We ran DFT-r2SCAN on ordered Hf1.5Ti1.5Al [Pmmm, orthorhombic] and found that its shear modulus is 63.4 GPa, its Young's modulus E is 158 GPa, its Poisson's coefficient ν is 0.25, its density ρ is 8.25 g cm⁻³, its bulk modulus is 104 GPa and its universal anisotropic index is 0.91. When CsVP2O7 [P21/c, monoclinic] is calculated with r2SCAN+U, the shear modulus is 43.5 GPa, the Young's modulus E is 106 GPa, the Poisson's coefficient ν is 0.22, the density ρ is 3.78 g cm⁻³, the bulk modulus is 62.8 GPa and the universal anisotropic index is 0.42. We ran DFT-r2SCAN on LaMo2Ge2C [P4/mmm] and found that its shear modulus is 98.7 GPa, its Young's modulus E is 247 GPa, its Poisson's coefficient ν is 0.25, its density ρ is 7.95 g cm⁻³, its bulk modulus is 162 GPa and its universal anisotropic index is 0.23. When Y5TiN6 [C2/m, monoclinic] is calculated with DFT-r2SCAN, the shear modulus is 135 GPa, the Young's modulus E is 325 GPa, the Poisson's coefficient ν is 0.20, the density ρ is 5.85 g cm⁻³, the bulk modulus is 182 GPa and the universal anisotropic index is 0.00.